## Mg4NiPt2 (R-3m)
r²SCAN results
Vzz(Pt): 3.70 ×10²¹ V/m²
Pt-site field-gradient asymmetry parameter: 0.00

## monoclinic Ni₂P₅O₁₆ (P2/c)
r2SCAN+U results
single-crystal elastic constant C46: 7.3 GPa

## Co3RuAl4 (P4/mmm)
r2SCAN + SOC results
mL(Ru) with spins along the a direction: 0.008 μB
orbital moment μL of Ru for b-axis magnetisation: 0.010 μB

## a-TeO₂, Nᵢ, ⟨…⟩ over sites
HSE results
remark: this method missed its lab check; a learned potential made the glass
EC − Et, vertical transition 0 → -1: 0.26 eV

## tetragonal ZnAu₂Mn (P4/mmm)
r2SCAN + SOC results
orbital moment of Mn for c-axis magnetisation: -0.016 μB
mL(Mn) with spins along the a direction: 0.004 μB

## tetragonal AuPdMo (I4mm), 197Au Mössbauer spectrum
r²SCAN results
Au quadrupole splitting: -0.04 mm/s
Vzz(Au): -0.36 ×10²¹ V/m²
Au-site field-gradient asymmetry parameter: 0.00

## monoclinic HgNa₂KF₈ (P2/m)
r2SCAN shifted to the HSE06 gap results
long-wavelength limit of the optical refractive index n∞: 1.69
high-frequency dielectric constant: 2.86
refractive index at a wavelength of 589 nm: 1.81
birefringence in the long-wavelength limit: 0.203
Δn at 589 nm: 0.278
optical absorption edge at 1 μm⁻¹ (direct transitions only): 2.66 eV

## triclinic TiZr₃Sr₄O₁₂ (P1̄), Al_Ti, optimal growth conditions for forming the defect
r2SCAN with HSE06 band edges results
remark: further charges may be stable
E_f(q = 0, EF = E_VBM): 1.32 eV

## tetragonal Al₅CrZr (P4/mmm)
r2SCAN + SOC results
magnetic anisotropy constant K: 0.0080 MJ/m³
E_MAE: 0.0060 meV per magnetic atom

## orthorhombic PuMnCsS₃ (Cmcm)
r2SCAN+rVV10 results
computed band gap in the presence of spin-orbit coupling: 0.32 eV

## Cs4AuHCl2 (P2/m)
r2SCAN+rVV10 results
Vzz(Au): 1.01 ×10²¹ V/m²
Au-site field-gradient asymmetry parameter: 0.02
Au NQCC (absolute value): 13.3 MHz
highest-frequency Au NQR line: 6.67 MHz

## hexagonal Zr₃Al₃C₅(0001) contact on orthorhombic tin monosulfide (100)
r2SCAN+rVV10 with HSE06 band edges results
remark: this method failed a lab check: a barrier's change between two metals on one substrate
Schottky barrier Φn: 0.28 eV

## rhombohedral VS₂ (R3̄m)
r2SCAN + SOC results
magnetic anisotropy constant K: -0.34 MJ/m³
E_MAE: -0.12 meV per magnetic atom
spin magnetization: 0.22 T

## rhombohedral TiBaF₆ (R3̄m), O_F
r2SCAN with HSE06 band edges results
(+2/+3) level relative to the valence band maximum: 0.44 eV

## monolayer tin selenide stacked on monolayer BiBrTe
HSE06 with a spin-orbit shift results
remark: unreliable, as it has next to no gap
computed band gap of BiBrTe: 1.226 eV
computed band gap of SnSe: 1.510 eV

## tetragonal Ir₄SrGe₆ (I4̄2m)
r²SCAN results
Ir NQCC (absolute value): 230 MHz
highest-frequency Ir NQR line: 115 MHz

## tetragonal Mn₂TaTi₃ (P4/mmm)
r2SCAN + SOC results
orbital moment of Ta for c-axis magnetisation: 0.005 μB
orbital moment of Mn for c-axis magnetisation: 0.010 μB
mL(Ta) with spins along the a direction: 0.002 μB
mL(Mn) with spins along the a direction: 0.015 μB

## Ti₀.₈Nd₀.₂O₁.₉/gallium nitride interface
r²SCAN results
remark: a learned potential made the glass
insulator density: 4.117 g/cm^3
ε∞ of the gate dielectric: 4.472

## D023 Al₃Hf, free carriers (electrons)
r2SCAN + SOC results
remark: The undoped crystal's own electrons and holes change the coefficient by 10 μV/K or more up to 10²¹ per cm³ at 300 K, up to 10²¹ at 600 K and up to 10²¹ at 900 K, and the second set's often at heavier doping and lower temperature too. Those values, of which some even have their sign reversed, hang on the overlap, and on giving electrons and holes the same relaxation time
thermopower at 600 K for a doping level of 1e+18 cm⁻³: -1 μV/K
thermopower at 600 K for a doping level of 1e+19 cm⁻³: -1 μV/K
thermopower at 600 K for a doping level of 1e+21 cm⁻³: 0 μV/K

## tetragonal SnZn₂Se₄ (I4̄), Mn_Sn, optimal growth conditions for forming the defect
r2SCAN+rVV10 with HSE06 band edges results
E_f(q = +1, EF = E_VBM): 1.21 eV

## tetragonal Au₂MgY₂ (P4/mbm)
r²SCAN results
Vzz(Au): 20.5 ×10²¹ V/m²
Au-site field-gradient asymmetry parameter: 0.14
Au NQCC (absolute value): 271 MHz
highest-frequency Au NQR line: 136 MHz

## orthorhombic Pt₂Ge₃(100) on top of cubic Mo₃Ge(111)
r2SCAN+rVV10 results
remark: the work of separation and contact potential missed their lab checks
CPD: 0.60 eV

## monoclinic Co₂K₃F₇ (C2), T = 300 K
r2SCAN+U results
lattice heat conductivity: 2.1 W/(m K)
isotope-pure lattice thermal conductivity (LTC): 2.1 W/(m K)
lattice thermal conductivity κL for 100 nm grains: 1.8 W/(m K)
lattice thermal diffusivity: 0.80 mm²/s
heat-capacity-weighted anharmonic phonon linewidth as a percentage of frequency: 6.4
cubic anharmonic force as a percentage of the harmonic force at classical thermal displacements: 24

## monoclinic EuSr₂I₆ (C2/m)
r2SCAN+U results
Curie-Weiss temperature θCW: 0.97 K